Simulation summary

r2SCANh gives Bi₂O₃ (bismuth sesquioxide) (P4₂) a computed band gap of 3.67 eV. When Bi2O3 (β) is measured, the band gap is 2.75 eV (powder, particles about 150 nm).